Formula	Symmetry	Case	Method	Remark	Result
c-Si	-	substitutional Ge atom adjacent to a substitutional Pt atom, N↑ − N↓ equivalent to 0 μB at q = +2 and 1 μB at q = +1	r2SCAN meta-GGA	the pair isn't bound at some charges; one charge would lose its carrier to a band; such energies were too low in their lab check	vertical PL energy, conduction band electron captured by the defect at q = +2 0.77 eV
amorphous oxide of In and Ga in the atomic ratio 2:1	-	In atom (bonded to 6 O; to 5 O without the defect; 2.61 Å from the defect) at an O vacancy holding two H (charge +2; as one H on metal and a hydroxyl; the missing O was bonded to 2 In and 2 Ga; nearest metals Ga at 1.8 Å, Ga at 1.9 Å, In at 2.7 Å, In at 3.2 Å and Ga at 3.5 Å)	LAK on r²SCAN geometries	such values missed their lab check, which had only other elements; a learned potential made the glass; includes a lasting rearrangement of the glass	¹¹⁵In NMR quadrupolar coupling parameter C_Q 185 MHz
amorphous In-Ga-Zn oxide (In:Ga:Zn = 3:1:2)	-	O atom (bonded to 1 In, 1 Ga and 2 Zn; 3.76 Å from the defect) at interstitial H (charge +1; as a hydroxyl; nearest metals Zn at 2.4 Å, In at 2.5 Å, Zn at 2.7 Å, In at 2.8 Å and Ga at 2.8 Å)	HSE06 on r²SCAN geometries	such values missed their lab check; a learned potential made the glass	¹⁷O quadrupole coupling C_Q (eQV_zz/h) -1.77 MHz
initially bare α-MoO3(010), after replacing 5.4 O per nm² by S	-	reaction O(surface) + H2S(g) → S(surface) + H2O(g), lateral cell area of 1.29 nm²	HSE06//r²SCAN+rVV10	not checked against measurements; the slab may be too thin	mean differential reaction energy over the range from zero to this coverage -0.05 eV; mean ΔE_rxn from 3.1 nm⁻² up to this coverage -0.04 eV
reaction Ti(CH3CH(CH3)O)4(g) + 2 SiHCl3(g) → TiSi2(s) + 4 CH3C(CH3)O(g) + 6 HCl(g)	-	-	rev-vdW-DF2	this method missed its lab check, putting depositions too far uphill	reaction energy from total electronic energies 9.99 eV; reaction free energy at 200 °C with each gas at 1 bar 4.20 eV; reaction free energy at 300 °C with each gas at 1 bar 3.15 eV; reaction free energy at 400 °C with each gas at 1 bar 2.10 eV
Rh(CH3)(CO)2 adsorbed on Rh(100)	-	-	rev-vdW-DF2	-	q_ads (Bader) -0.39 e; adsorption-induced work function shift Δφ for a surface area of 1.16 nm² per adsorbate 0.12 eV; maximum harmonic vibrational wavenumber of the adsorbate 2994 cm-1
bare W(110)	-	band of the rock of CH3 bonded to Si and W (the lower in wavenumber of 2 such; 3 modes per cell) at the reacting site after the step SiMe3(NMe2) → SiMe3* + NMe2*, 1.1 nm² cell	r²SCAN+rVV10	not checked against measurements; the product may have lower forms	out-of-plane IR intensity per cell 0.2 km/mol
AsGa	F4̄3m, #216	ordered alloy with Si on 1 of 8 Ga sites, charge-neutral Ga₇SiAs₈ cell with F4̄3m symmetry, sheared on the (111) plane in the [112̄] direction, remaining stresses relaxed to zero	r2SCAN meta-GGA	-	E_strain at shear strain γ = 21% 56.2 meV atom⁻¹; E_strain at shear strain γ = 24.5% 77.3 meV atom⁻¹; E_strain at shear strain γ = 28% 101.0 meV atom⁻¹; E_strain at shear strain γ = 31.5% 126.7 meV atom⁻¹; E_strain at shear strain γ = 35% 153.8 meV atom⁻¹; E_strain at shear strain γ = 38.5% 182.0 meV atom⁻¹
α-AlF3(11-20)	-	reaction Al* + 3 F* + 2 HBr(g) → Al vacancy + AlFBr2(g) + 2 HF(g) at a top Al atom (originally bonded to 5 F), 1.39 nm² cell	ωB97M-V//r²SCAN+rVV10	r2SCAN+rVV10 missed its lab check on which materials etch	overall ΔE per removed atom 4.49 eV
amorphous indium gallium zinc oxide with an atomic ratio of In:Ga:Zn = 3:2:1	-	O atom (bonded to 2 Ga and 1 Zn at 1.81 to 1.96 Å), pristine, quenched model 7	r2SCAN meta-GGA	such values missed their lab check; a learned potential made the glass	¹⁷O quadrupole coupling C_Q (eQV_zz/h) 5.55 MHz; asymmetry parameter η of the electric field gradient tensor 0.42
Si surface vacancy on C40 NbSi₂(101̄1) (Si-terminated)	-	most stable of the surface-atom displacements tried in the original surface cell	DFT (PBEsol)	the same calculation in r2SCAN missed its lab check on pure metals' adatoms; a lower path may exist; this form of the face wouldn't be stable in equilibrium	E_m∥, migration barrier in the [010] direction 1.11 eV; ΔE_f + ΔE_m for diffusive transport along [010], stoichiometric crystal at 300 °C 1.45 eV; E_TS − E(lowest metastable state) on the migration path along [010] 1.11 eV; saddle-point energy for hopping along [010], referenced to the unreconstructed defect 1.08 eV; migration barrier across [010] 1.20 eV; E_a of diffusion ⊥ [010], formation energy included, stoichiometric crystal at 300 °C 1.55 eV
Si dangling bond with back-bonds to two Si and one O near the interface between SiO₂ and Si₀.₇₅Ge₀.₂₅(001) pseudomorphic to Si	-	0.7 Å into the Si0.75Ge0.25 from interface 2, total charge 0, reaction: Si-F → bare Si + F in a nearby bond	r²SCAN + transition-state theory with a kT/h prefactor	one path at one site in one model; a lower spin state wasn't relaxed; not checked against measurements	log10 k_fwd [s⁻¹] at 125 °C -21.9; log10 k_fwd [s⁻¹] at 400 °C -7.4; log10 of the reverse rate in s⁻¹ at 125 °C 4.6; log10 of the reverse rate in s⁻¹ at 400 °C 8.2